Crystal & Theory & Remark & Log10 of the rate constant in cm³ molecule⁻¹ s⁻¹ (100 °C, high-pressure limit) & Log10 of the rate constant in cm³ molecule⁻¹ s⁻¹ (200 °C, high-pressure limit) & Log10 of the rate constant in cm³ molecule⁻¹ s⁻¹ (300 °C, high-pressure limit) & Log10 of the rate constant in cm³ molecule⁻¹ s⁻¹ (400 °C, high-pressure limit) \\
\hline
reaction of WBr₃Cl₂ with HCl to form WBr₂Cl₃ and HBr in the gas phase & transition-state theory with Eckart tunneling on r2SCAN-D4//ωB97X-D3(BJ) & the same calculation in ωB97M-V missed its lab check on rates; strong spin-orbit coupling is left out & -14.0 & -14.0 & -13.9 & -13.8 \\